Calculated properties

- Lu on W's site in free-standing monolayer 2H-WS2: r²SCAN+rVV10 (remark: a lower bound, as the guest's own compounds aren't counted; not checked against measurements) neutral defect formation energy under W-rich conditions, with μ_Lu referenced to hcp Lu 0.38 eV, neutral defect formation energy under S-rich conditions, with μ_Lu referenced to hcp Lu -2.17 eV
- substitutional Lu on the W site in freestanding 2H-WSe2 monolayer: rev-vdW-DF2 (remark: a lower bound, as the guest's own compounds aren't counted; not checked against measurements) neutral defect formation energy under W-rich conditions, with μ_Lu referenced to hcp Lu -0.03 eV, neutral defect formation energy under Se-rich conditions, with μ_Lu referenced to hcp Lu -1.51 eV
- Zr on Mo's site beside O on S's site in free-standing monolayer 2H-MoS2: HSE06 (remark: not checked against measurements) formation energy when neutral (from hcp Zr, O2 gas, bcc Mo and α-S) -1.75 eV
- B-site Ru substitutional in a freestanding hexagonal BN sheet: rev-vdW-DF2 (remark: depends on the cell's size; a lower bound, as the guest's own compounds aren't counted; not checked against measurements) neutral defect formation energy under B-rich conditions, with μ_Ru referenced to hcp Ru 7.81 eV, neutral defect formation energy under N-rich conditions, with μ_Ru referenced to hcp Ru 5.26 eV